## Zr$_{8}$CrFe$_{2}$Pt in No. 21
DFT (r2SCAN) results
remark: doubtful: it includes the strain energy of another functional's geometry
alloy formation enthalpy from the C222 parent compounds Zr$_{8}$Fe$_{3}$Pt and Zr$_{8}$Cr$_{3}$Pt: -5.560 meV per atom